compound & space group & theory & result \\
\hline
manganese palladium antimonide Mn$_{3}$Pd$_{12}$Sb & No. 123 & r²SCAN & size of the spin moment per manganese atom with spin-orbit interaction included 4.19 μ_B; spin contribution to the total magnetic moment with SOC 14.69 μB per formula unit \\
Fr$_{2}$CmO$_{3}$ & No. 36 & r²SCAN & magnitude of the Cm spin magnetic moment with spin-orbit coupling 5.30 μ_B; spin contribution to the total magnetic moment with SOC 5.84 μB per formula unit \\
bismuth cobalt ruthenium oxide Bi$_{2}$CoRuO$_{8}$ & No. 65 & r2SCAN+U & size of the spin moment per cobalt atom with spin-orbit interaction included 2.51 μ_B; size of the spin moment per ruthenium atom with spin-orbit interaction included 1.21 μ_B \\
sodium plutonium vanadium selenide Na$_{3}$Pu$_{2}$VSe$_{6}$ & No. 12 & r²SCAN & size of the spin moment per plutonium atom with spin-orbit interaction included 4.41 μ_B; size of the spin moment per vanadium atom with spin-orbit interaction included 2.37 μ_B; spin contribution to the total magnetic moment with SOC 11.69 μB per formula unit \\
PbFeF5 & C2/c & r2SCAN+U & size of the spin moment per iron atom with spin-orbit interaction included 4.03 μ_B \\
Bi$_{3}$CmRu$_{4}$O$_{14}$ & No. 166 & r²SCAN & magnitude of the Cm spin magnetic moment with spin-orbit coupling 6.07 μ_B; spin contribution to the total magnetic moment with SOC 6.45 μB per formula unit \\
Ba8IrAu2Zn & P2/m & r²SCAN & size of the spin moment per zinc atom with spin-orbit interaction included 0.18 μ_B \\
Ra$_{2}$BiCmO$_{6}$ & No. 12 & r²SCAN & magnitude of the Cm spin magnetic moment with spin-orbit coupling 6.05 μ_B \\
CoPtAl$_{2}$ intermetallic & No. 225 & r²SCAN & size of the spin moment per cobalt atom with spin-orbit interaction included 1.48 μ_B \\
rubidium palladium neptunium selenide RbPdNp$_{2}$Se$_{4}$ & No. 63 & r2SCAN+rVV10 & size of the spin moment per palladium atom with spin-orbit interaction included 0.16 μ_B; size of the spin moment per neptunium atom with spin-orbit interaction included 3.37 μ_B; spin contribution to the total magnetic moment with SOC 6.87 μB per formula unit \\
Ta2MnPt9 & P4/mmm & r²SCAN & size of the spin moment per manganese atom with spin-orbit interaction included 4.28 μ_B \\
lithium strontium plutonium telluride LiSrPuTe$_{3}$ & No. 11 & r2SCAN+rVV10 & size of the spin moment per plutonium atom with spin-orbit interaction included 4.77 μ_B \\
Mg$_{2}$MnAu$_{9}$ intermetallic & No. 123 & r²SCAN & size of the spin moment per manganese atom with spin-orbit interaction included 4.39 μ_B \\
Ni4Pd15Pt & P4/mmm & r²SCAN & size of the spin moment per nickel atom with spin-orbit interaction included 1.09 μ_B; size of the spin moment per platinum atom with spin-orbit interaction included 0.32 μ_B; spin contribution to the total magnetic moment with SOC 9.52 μB per formula unit \\
ordered MnTe$_{0.75}$Se$_{0.25}$ & No. 187 & r²SCAN & size of the spin moment per manganese atom with spin-orbit interaction included 4.35 μ_B \\
SrCePd2Sn4 & Amm2 & r²SCAN & size of the spin moment per cerium atom with spin-orbit interaction included 1.07 μ_B \\
protactinium zirconium molybdenum oxide PaZrMoO$_{6}$ & No. 163 & r2SCAN+U & size of the spin moment per molybdenum atom with spin-orbit interaction included 1.86 μ_B \\
UB$_{4}$O$_{8}$ & No. 15 & r2SCAN+U & size of the spin moment per uranium atom with spin-orbit interaction included 1.65 μ_B; spin contribution to the total magnetic moment with SOC 1.91 μB per formula unit \\
barium plutonium platinum arsenide BaPuPt$_{2}$As$_{2}$ & No. 164 & r²SCAN & size of the spin moment per plutonium atom with spin-orbit interaction included 4.56 μ_B \\
Ba2YMnTe5 & Cmc21 & r2SCAN+rVV10 & size of the spin moment per manganese atom with spin-orbit interaction included 4.09 μ_B; spin contribution to the total magnetic moment with SOC 4.08 μB per formula unit \\
PuO2 & Fm-3m & r2SCAN+U & size of the spin moment per plutonium atom with spin-orbit interaction included 3.48 μ_B \\
NbMnNiIr intermetallic & No. 47 & r²SCAN & size of the spin moment per niobium atom with spin-orbit interaction included 0.48 μ_B; size of the spin moment per manganese atom with spin-orbit interaction included 3.23 μ_B; spin contribution to the total magnetic moment with SOC 2.80 μB per formula unit \\
NiPt$_{2}$Zn$_{3}$ intermetallic & No. 164 & r²SCAN & size of the spin moment per nickel atom with spin-orbit interaction included 0.29 μ_B \\
K6TlBr8 & P-31m & r2SCAN+rVV10 & size of the spin moment per thallium atom with spin-orbit interaction included 0.25 μ_B \\